{"formula": "Bi2O2Se", "sg": "I4/mmm, tetragonal", "case": "neutral O vacancy (V_O), 25-atom supercell", "xc": "PBE0", "computed E_LUMO − E_HOMO [eV]": 1.711}
{"formula": "Al2Ga2ScInN6", "sg": "Cm, monoclinic", "xc": "PET-OMat-S+D3(BJ) (machine-learned potential)", "polycrystalline shear wave velocity [km/s]": 4.027, "Debye temperature from elastic constants [K]": 581.3}
{"formula": "Ca2Si", "sg": "Fm-3m, cubic", "xc": "PBE", "V/N [Å³ per atom]": 30.7}
{"formula": "Rb3CsCl3I", "sg": "Pm-3m", "case": "Se substituting for I, 1 in 4", "xc": "PBE", "cell spin magnetic moment [μ_B]": 0.998, "maximum spin magnetic moment on a single atom [μ_B]": 0.486}
{"formula": "alpha-HgNa", "case": "(001) slab, 5.4 Å slab", "xc": "PBE", "γ_surf [J/m²]": 0.24}
{"formula": "rock-salt CsCl", "sg": "Fm-3m, cubic", "case": "neutral Cs vacancy (V_Cs), 32-atom supercell, Cs-rich conditions", "xc": "r2SCAN", "formation enthalpy [eV]": 5.73}
{"formula": "ordered In0.5Ga0.5As0.5Sb0.5", "sg": "P3m1, trigonal", "case": "(11-20) slab, 8.7 Å slab", "xc": "PBE", "ionization energy [eV]": 4.86}
{"formula": "ordered MoS0.5Se0.75Te0.75", "sg": "P3m1, trigonal", "case": "neutral S vacancy (V_S) (site 2 of 2), 36-atom supercell, referenced to the pure elements", "xc": "LDA", "remark": "doubtful: it includes the strain energy of another functional's geometry", "formation enthalpy [eV]": 3.81}
{"formula": "CsCl-type RuHf", "case": "(110) slab, 13.6 Å slab", "xc": "PBE", "remark": "doubtful: it includes the strain energy of another functional's geometry", "γ_surf [J/m²]": 2.34}
{"formula": "PbSiAs2", "sg": "R3m", "case": "sheet, 1 layer", "xc": "LDA", "remark": "doubtful: the gap is so narrow that the bands may be crossed or inverted", "computed band gap Eg [eV]": 0.14}
{"formula": "Ag2Ba2CS", "sg": "P-6m2, hexagonal", "case": "neutral S self-interstitial (S_i), 24-atom supercell", "xc": "PBEsol", "displacement d_max of the most displaced host atom [Å]": 0.279}
{"formula": "Al3Ga3P2As4", "sg": "P3m1, trigonal", "case": "Sn substitutional on Al (Sn_Al) (next to 1 As and 3 P), 1/9 substitution", "xc": "PBEsol", "a [Å]": 3.987, "c lattice constant [Å]": 19.50, "mean dopant–neighbour distance over the 4 closest atoms [Å]": 2.597, "relative variation of the volume per atom [%]": 2.009}